Simulation summary

formula  space group  theory  remark  bulk over shear modulus  longitudinal sound speed [km/s]  transverse sound speed [km/s]  mean sound speed [km/s]  Debye temperature [K]  minimum lattice thermal conductivity [W/(m K)]
Y₄Pt₃Zn  No. 25  r2SCAN meta-GGA  metallic, and in good metals electrons carry most of the heat  3.11  3.84  1.82  2.05  216  0.52
FeNiPd₄  No. 12  r2SCAN meta-GGA  metallic, and in good metals electrons carry most of the heat  2.67  5.00  2.50  2.81  347  0.96